GGA-PBEsol run on ordered Si0.5Ge0.5 (P4_122), (001) face, H-capped slab of thickness 12.5 Å finished: theoretical VBM–CBM gap = 0.95 eV [experimental value: Si0.5Ge0.5 (alloy, amorphous): optical gap = 1.43 eV (film, hydrogenated a-Si,Ge:H, about 50 at.% Ge, magnetron sputtered, Tauc plot)]